Zr$_8$SnSi$_3$Ge$_4$ (Cm) by r2SCAN → mean Si–neighbor distance (9 nearest neighbors) 2.765 Å, mean Sn–neighbor distance (9 nearest neighbors) 2.885 Å
Zr$_3$Si$_2$Ge (C2/c) by r2SCAN → mean Si–neighbor distance (9 nearest neighbors) 2.734 Å, mean Ge–neighbor distance (9 nearest neighbors) 2.750 Å
CoPtNi2SiGe (Imm2) by r2SCAN → mean Si–neighbor distance (9 nearest neighbors) 2.421 Å
Hf$_4$V$_4$SiGe$_3$ (Amm2) by r2SCAN → mean Si–neighbor distance (9 nearest neighbors) 2.650 Å
Ti$_4$Ir$_4$SiGe$_3$ (Pm) by r2SCAN → mean Si–neighbor distance (9 nearest neighbors) 2.573 Å, mean Ge–neighbor distance (9 nearest neighbors) 2.613 Å